Calculated properties

* tungsten phosphide (space group P-6m2), at 10 GPa: DFT (r2SCAN) DOS within ~0.2 eV of E_F 0.356 states/eV per atom, mean Fermi velocity ⟨v_F⟩ 7.108 10⁵ m/s
* YP2 (space group P6/mmm): DFT (LDA) DOS within ~0.2 eV of E_F 0.396 states/eV per atom, mean Fermi velocity ⟨v_F⟩ 9.120 10⁵ m/s